{"formula": "melt-quenched amorphous InGaZnO4 (quench rate 270 K/ps)", "case": "Ga atom (with a share of the trapped electrons; neighbours O at 1.83, 1.86 and 1.89 Å; nearest metal In at 2.63 Å; 3.99 Å from the defect) at interstitial H (charge -1; as a hydroxyl; nearest metals Ga at 2.2 Å, Ga at 2.3 Å, Ga at 2.6 Å, Zn at 2.7 Å and Ga at 2.8 Å)", "xc": "r2SCAN ΔSCF", "remark": "not checked against measurements; a learned potential made the glass; metals trap two of the electrons, and in HSE06 such forms are almost never as stable as charge +1; includes a lasting rearrangement of the glass; without the cell's charged background, about 0.2 eV higher per unit of positive charge", "Ga 2p core-level binding energy shift relative to the Ga average in the defect-free film [eV]": -0.43}
{"formula": "amorphous SiO2 with a methylated surface, used as a model of SiOCH, having 2.8 Si-CH3 and 1.4 OH per square nanometer", "case": "SiH2I2 adsorbed, 1.45 nm² cell", "xc": "rev-vdW-DF2//r2SCAN+rVV10", "remark": "not checked against measurements; one patch of a glass that a learned potential made; the slab may have a lower form", "non-dissociative adsorption energy (negative if bound) [eV]": -0.56}